Computed values

CaPd4O8 (space group R-3m), -3% biaxial strain in the (0001) plane / r²SCAN (remark: doubtful) / energy relative to the unstrained cell: 18.98 meV/atom
Hf2Mn3Fe (space group R-3m), +2.25% biaxial strain in the (10-10) plane, other dimensions held / SevenNet-l3i5 (machine-learned potential) / energy relative to the unstrained cell: 15.97 meV/atom / mean in-plane stress, positive in tension: 7.633 GPa